Formula  System  Method  Remark  Magnetic moment of the Mn impurity [μ_B]
Mn substituting for Cu at the Σ5 (310)[001] symmetric tilt grain boundary in θ-CuAl2  solute coverage 2.2 atoms/nm²  DFT-LDA  may include another fault beside the boundary; the solute's site lies off the boundary plane; the functionals differ on the solute's moment  0.96
Mn_Si substitutional defect at the (011) twin boundary of MnP-type NiSi  solute coverage 1.51 atoms/nm²  GGA-PBEsol  the solute's site lies off the boundary plane  3.65